Simulation summary

[DFT (LDA)] Cu3AsSe3S in #160, under 1 GPa pressure: calculated band gap = 0.00 eV
[DFT-HSE06] TiTaNb2C2 in #156: calculated band gap = 0.00 eV